Calculated properties

amorphous SiO2 surface with an OH density of 4.1 nm⁻², reaction O-H* + SiMe3(OEt) → O-SiMe3* + EtOH (first ligand exchange), surface supercell of 1.45 nm² by r2SCAN+rVV10 (remark: one patch of a glass that a learned potential made) → length of the new Si-O bond in the product 1.68 Å